Calculated properties

We ran DFT-r2SCAN on Ba2MnHg2As2O2 [I4/mmm] and found that its magnetic moment per atom is 0.00 μB per atom. When CaOsN2 [R-3m] is calculated with r²SCAN+rVV10 (remark: the magnetic order is undecided), the magnetic moment per atom is 0.00 μB per atom.